## AlN: AlN with 2 Ge added, and 2 Al and 1 N removed, in charge state +1, structure 503d86
PBEsol results
energy change from the start: 1.24 eV

## Si: the Si(001) surface with 1 B, 2 P and 1 H added, structure ad3d8c
r2SCAN results
energy change from the start: -2.04 eV